DFT results

Within r2SCAN+rVV10, La4 Mg2 N4 S1 (No. 164) is found to have a calculated density of 5.93 g/cm³, a signed distance to the hull of all other phases (positive above) of 68 meV/atom, an E<sub>coh</sub> of 5.37 eV per atom and a DOS at E<sub>F</sub> of 0.24 per eV per atom.
rhombohedral LN (No. 161) was studied in DFT-r2SCAN, where its lattice contribution to the thermal conductivity along a at room temperature (Boltzmann transport, r2SCAN functional) equals 4.12 W/mK, its component of the lattice thermal conductivity tensor along b at room temperature (DFT-r2SCAN, BTE) equals 4.12 W/mK, its c-axis κ<sub>lat</sub> at room temperature from first-principles Boltzmann transport (r²SCAN) equals 5.52 W/mK, its Λ at κ<sub>cum</sub>/κ<sub>L</sub> = 0.5 (r2SCAN phonon BTE, 300 K) equals 13.6 nm, its r2SCAN-BTE orientationally averaged lattice thermal conductivity at room temperature in the isotopically pure limit equals 4.60 W/mK and its r2SCAN BTE 4ph share of heat-carrying phonon scattering at room temperature equals 8.0 %. When LiNbO3 (R3c) is measured, the thermal conductivity is 4.5 W/(m K) (single crystal, in the basal plane, 300 K) and the thermal conductivity is 4.4 W/(m K) (single crystal, along c, 300 K).
Within r2SCAN, of the electrons alone, at long wavelengths, lithium fluoride (No. 194) is found to have a n<sub>max</sub> − n<sub>min</sub> of 0.004 and a refractive index (RI) of 1.365. When LiF (Fm-3m) is measured, the refractive index is 1.39 (average index).
Ba7SrCaSi12O15(CN2)6N8 (P1) was studied in PBE0, of the electrons alone, at long wavelengths, where its n<sub>max</sub> − n<sub>min</sub> equals 0.168 and its refractive index (RI) equals 1.725.
Al2 As3 Ga1 Si4 (No. 160) was studied in r2SCAN+rVV10, where its calculated electronic band gap equals 0.84 eV.
Within r2SCAN+rVV10, a (010)-oriented Ge1 Ir1 Se1 surface (No. 29) is found to have an E<sub>vac</sub> − E<sub>VBM</sub> of 4.98 eV.
Within DFT-r2SCAN, Ba1 I1 K2 Se3 Y1 (No. 11) is found to have a bulk modulus K of 24 GPa.
Within DFT-PBEsol, Be1 Se1 Zr1 (No. 164) is found to have a calculated density of 5.38 g/cm³, a signed distance to the hull of all other phases (positive above) of 324 meV/atom and a DOS at E<sub>F</sub> of 0.82 per eV per atom.